First-principles data

Calculations on Sc2TiO5 (space group Cmcm) with r²SCAN yield a frequency of the highest polar LO mode of 861 1/cm.
Calculations on Er2 O2 S1 (space group No. 164) with r²SCAN yield a frequency of the highest polar LO mode of 567 1/cm.
With r²SCAN, we obtain for CaAsS3 (space group P21/c) a frequency of the highest polar LO mode of 461 1/cm.
Calculations on Ca2 Nb3 O8 (space group No. 12) with PBEsol+U yield a frequency of the highest polar LO mode of 763 1/cm.
With r²SCAN+U and HSE06, we obtain for F2 Mn1 O8 P2 V1 (space group No. 2) a frequency of the highest polar LO mode of 1219 1/cm.
With r²SCAN and r²SCAN+rVV10, we obtain for In2 S5 Zn2 (space group No. 160) a frequency of the highest polar LO mode of 409 1/cm.
Calculations on F1 La1 Mo1 O4 (space group No. 12) with r²SCAN yield a frequency of the highest polar LO mode of 990 1/cm.
Calculations on Cd1 In1 P1 Se1 (space group No. 160) with r²SCAN and r²SCAN+rVV10 yield a frequency of the highest polar LO mode of 333 1/cm.